First-principles data

| Crystal | Case | Theory | Remark | Distance from the attacked Mg to the leaving O [Å] | Distance from the attacked Mg to the molecule's N [Å] | Distance from the molecule's N to the transferred H [Å] | Distance from the leaving O to the transferred H [Å] |
|---|---|---|---|---|---|---|---|
| amorphous MgSiO₃ network | reaction Mg-O + NH3 → Mg-NH2 + H-O of one molecule with one Mg-O bond, a single representative Mg–O bond, 1.96 Å, whose attacked Mg has 4 O nearest neighbours and whose leaving O has 1 Si and 3 Mg at angles of 90°, 95° and 156° to it, after the reaction step | r²SCAN+rVV10 | a learned potential made the glass; other bonds change too; the attacked bond doesn't fully break | 2.12 | 2.13 | 3.52 | 1.06 |